formula & space group & functional & result \\
\hline
K2U(PO4)2 & P-3 & r2SCAN+U & energy separation to the next valence band of the same spin 0.07 eV; absolute energy difference between the majority- and minority-spin VBMs 1.84 eV \\
SrTcO3 & Imma & DFT (r2SCAN) & energy separation to the next valence band of the same spin 0.01 eV \\
BiAl2Te4 & I4/m & r2SCAN+rVV10 & energy separation to the next valence band of the same spin 0.08 eV \\
MnAu2(CN)8·8H2O & P-1 & r2SCAN+rVV10 & energy separation to the next valence band of the same spin 0.12 eV; absolute energy difference between the majority- and minority-spin VBMs 2.68 eV \\
Fr2ZnF6 & Fm-3m & DFT (r2SCAN) & energy separation to the next valence band of the same spin 0.00 eV \\
Tl2AgUSe4 & P2/m & r2SCAN+rVV10 & energy separation to the next valence band of the same spin 0.28 eV \\
CsFeAsF6 & C2 & r2SCAN+U & energy separation to the next valence band of the same spin 1.81 eV; absolute energy difference between the majority- and minority-spin VBMs 1.36 eV \\
CsTiI2Cl & Cmcm & r2SCAN+U+rVV10 & energy separation to the next valence band of the same spin 0.00 eV \\